Calculated properties

compound & space group & functional & ΔH$_f$ [eV per atom] \\
\hline
tetragonal Be$_4$P$_2$Se & I$\bar{4}$m2, No. 119 & r2SCAN+rVV10 & -0.50 \\